Simulation summary

formula & case & method & remark & result \\
\hline
hydroxylated α-Al2O3(0001), with 15.3 bridging OH per nm² & band of the Al-O stretch of OH bonded to two Al (one mode per cell) at the reacting site after the step O-H* + O-SiMe2(NMe2)* → (O)2SiMe2* + HNMe2 (earlier: SiMe2(NMe2)2 binds at O-H and loses NMe2 as HNMe2), 1.4 nm² cell & DFT (PBEsol) & not checked against measurements; the product may have lower forms; less sure, as it couples to atoms that were held; rough, from few k-points & IR intensity per cell summed over both in-plane directions 96 km/mol \\
low-cristobalite SiO$_2$(101) (single-silanol coverage: 4.9 nm⁻²) & band of the Si-O stretch of OH bonded to Si (mixed with the bend of OH bonded to Si; motion of the slab's own bonds; the higher in wavenumber of 2 such; one mode per cell) at the reacting site before the step Zr-O-H* + Hf(NMe2)4 → Zr-O-Hf(NMe2)3* + HNMe2 (earlier: ZrCl4 binds at O-H and loses Cl as HCl, then H2O replaces the grafted group's Cl with OH, releasing HCl (three times)), 1.6 nm² surface cell & r2SCAN+rVV10 & not checked against measurements & IR intensity per cell from the dynamic dipole normal to the surface 18 km/mol \\
W(110) bearing 0.5 ML O at threefold hollow sites in a (2×1) arrangement & band of the rock of CH3 bonded to Si (mixed with the antisymmetric Si-C stretch of CH3 bonded to Si; the 3rd highest in wavenumber of 3 such; 3 modes per cell) at the reacting site after the step SiMe3(NMe2) → SiMe3* + NMe2*, 1.1 nm² surface cell & DFT (PBEsol) & not checked against measurements; the product may have lower forms & IR intensity per cell from the dynamic dipole normal to the surface 0.2 km/mol \\
(0001) face of beta-Si$_3$N$_4$ carrying 6.0 OH sites and 6.0 NH sites per nm² & band of the antisymmetric C-H stretch of CH3 bonded to N (the lower in wavenumber of 2 such; 9 modes per cell) at the reacting site after the step O-H* + Hf(NMe2)4 → O-Hf(NMe2)3* + HNMe2, 1.5 nm² surface cell & DFT (PBEsol) & not checked against measurements; the product may have lower forms & IR intensity per cell from the dynamic dipole normal to the surface 88 km/mol \\
bare Ir(111) & band of the rock of CH3 bonded to Pt (mixed with the bend of CH bonded to two C and Pt; 5 modes per cell) at the reacting site after the step Pt(MeCp)Me3 → Pt(MeCp)Me2* + Me*, 1.0 nm² cell & r2SCAN+rVV10 & not checked against measurements; other bonds also changed, which the equation doesn't show; the product may have lower forms & IR intensity per cell from the dynamic dipole normal to the surface 12 km/mol \\
clean Si0.25Ge0.75(001)-2×1 & band of the umbrella of SiH3 bonded to Si (one mode per cell) at the reacting site after the step Si2H6(g) → Si2H5* + H* (at the two atoms of one dimer (bare Si and bare Si)), 2.5 nm² cell & r2SCAN+rVV10 & not checked against measurements; the product may have lower forms & IR intensity per cell from the dynamic dipole normal to the surface 8.4 km/mol \\
bare (100)-oriented Cu & band of the antisymmetric N-C stretch of CH3 bonded to N (mixed with the rock of CH3 bonded to N; one mode per cell) at the reacting site after the step SiMe3(NMe2) → SiMe3* + NMe2*, 1.0 nm² surface cell & DFT (PBEsol) & not checked against measurements; the product may have lower forms & IR intensity per cell from the dynamic dipole normal to the surface 0.0 km/mol \\
bare (0001)-oriented Ru & band of the rock of CH3 bonded to three Ru (the lower in wavenumber of 2 such; one mode per cell) at the reacting site after the step SiMe3* → SiMe2* + Me* (earlier: SiMe3(NMe2) dissociates at its bond to NMe2), 1.0 nm² surface cell & rev-vdW-DF2 & not checked against measurements; the product may have lower forms & IR intensity per cell from the dynamic dipole normal to the surface 0.0 km/mol \\
Si(100)-(2×1), with one OH and one H on each dimer, and every OH on the same side of the row & band of the rock of CH3 bonded to C (mixed with the rock of CH3 bonded to N; the highest in wavenumber of 3 such; 2 modes per cell) at the reacting site after the step O-H* + Hf(NEtMe)4 → O-Hf(NEtMe)3* + HNEtMe, 1.2 nm² cell & r2SCAN+rVV10 & not checked against measurements; the product may have lower forms & IR intensity per cell from the dynamic dipole normal to the surface 9.5 km/mol \\
hydroxylated (111) facet of bixbyite-structured Y$_2$O$_3$ with 3.1 bridged OH groups/nm² & band of the bend of OH bonded to three Y (the higher in wavenumber of 2 such; one mode per cell) at the reacting site after the step O-H* + MoO2Cl2 → O-MoO2Cl* + HCl, 1.9 nm² surface cell & r2SCAN+rVV10 & not checked against measurements; the product may have lower forms & IR intensity per cell from the dynamic dipole normal to the surface 1.7 km/mol \\
amorphous InGaZnO$_4$ with 6.9 OH/nm² & band of the Si-H stretch of SiH3 bonded to O (the highest in wavenumber of 3 such; one mode per cell) at the reacting site after the step O-H* + SiH3(NiPr2) → O-SiH3* + HNiPr2, 1.2 nm² surface cell & rev-vdW-DF2 & not checked against measurements; one small patch, and a learned potential made the glass; the product may have lower forms & IR intensity per cell from the dynamic dipole normal to the surface 35 km/mol \\
hydroxylated monoclinic ZrO$_2$(001) (bridging OH density 7.5 nm⁻²) & band of the Zr-O stretch of O bonded to Mo and Zr (one mode per cell) at the reacting site after the step O-H* + MoO2Cl2 → O-MoO2Cl* + HCl, 1.1 nm² surface cell & DFT (PBEsol) & not checked against measurements; the product may have lower forms; less sure, as it couples to atoms that were held & IR intensity per cell from the dynamic dipole normal to the surface 2.1 km/mol \\
amorphous HfO$_2$ with 6.7 OH/nm² & band of the bend of OH bonded to two Hf (the 2nd highest in wavenumber of 3 such; one mode per cell) at the reacting site before the step O-H* + SiMe3(NMe2) → O-SiMe3* + HNMe2, 1.2 nm² surface cell & r2SCAN+rVV10 & not checked against measurements; one small patch, and a learned potential made the glass & IR intensity per cell from the dynamic dipole normal to the surface 0.9 km/mol \\
bare (111)-oriented Rh & band of the in-plane vibration of H bonded to three Rh (the higher in wavenumber of 2 such; one mode per cell) at the reacting site before the step Et* + H* → C2H6 (earlier: C2H6 dissociates at a bond to H), 1.0 nm² surface cell & r2SCAN+rVV10 & not checked against measurements & IR intensity per cell from the dynamic dipole normal to the surface 0.0 km/mol \\
clean β-Ga$_2$O$_3$(010) surface & band of the Hf-Cl stretch of Cl bonded to Hf (one mode per cell) at the reacting site after the step HfCl4 → HfCl3* + Cl*, 1.4 nm² surface cell & rev-vdW-DF2 & not checked against measurements; other bonds also changed, which the equation doesn't show; the product may have lower forms & IR intensity per cell from the dynamic dipole normal to the surface 16 km/mol \\
ZB ZnS(110) at a coverage of 1 H$_2$S per top-layer Zn (2/3 as H$_2$S*, 1/3 as SH* + H*) & band of the less bonded S-H stretch of hydrogen-bonded SH2 bonded to Zn (one mode per cell) at the reacting site before the step S-H* + SiMe3(NMe2) → S-SiMe3* + HNMe2, 1.2 nm² surface cell & rev-vdW-DF2 & not checked against measurements & IR intensity per cell from the dynamic dipole normal to the surface 0.3 km/mol \\
(10$\bar{1}$0) face of AlN whose topmost Al atoms each carry one NH$_2$ and whose topmost N atoms each carry one H & band of the symmetric Hf-N stretch of NH2 bonded to Hf (one mode per cell) at the reacting site after the step N-H* + N-Hf(NH2)3* → (N)2Hf(NH2)2* + NH3 (earlier: HfCl4 binds at N-H and loses Cl as HCl, then NH3 replaces the grafted group's Cl with NH2, releasing HCl (three times)), 0.9 nm² surface cell & rev-vdW-DF2 & not checked against measurements; the product may have lower forms; less sure, as it couples to atoms that were held & IR intensity per cell from the dynamic dipole normal to the surface 35 km/mol \\
In$_{0.5}$Ga$_{0.5}$P(001)-(2×2) surface covered by H & band of the bend of PH bonded to Ga, In and P (the higher in wavenumber of 2 such; one mode per cell) at the reacting site before the step Zn(CH3)2(g) + H* → ZnCH3* + CH4(g) (at a surface P atom; with one H on each dimer), 1.3 nm² surface cell & DFT (PBEsol) & not checked against measurements & IR intensity per cell from the dynamic dipole normal to the surface 0.1 km/mol \\